Simulation summary

At the HSE06 level, Ni on Ti's site in anatase TiO2 [I41/amd] (charge +1, spin 1/2, about Cs symmetry, nucleus: Ni with 6 O at 1.84 to 1.88 Å, part of the defect, 1.84 Å from the atom with the most spin) (remark: not checked against measurements; a lower, rearranged state exists) shows a quadrupole coupling eQVzz/h of ⁶¹Ni of -11.3 MHz and a field-gradient asymmetry η of 0.15.
At the DD-PBE0 on HSE06 geometries level, a nickel atom occupying a magnesium lattice site in rock-salt magnesium monoxide (charge -1, spin 1/2, about D2h symmetry, nucleus: Ni with 6 O at 2.15 to 2.26 Å, part of the defect and with the most spin) (remark: not checked against measurements) shows a quadrupole coupling eQVzz/h of ⁶¹Ni of 99.8 MHz.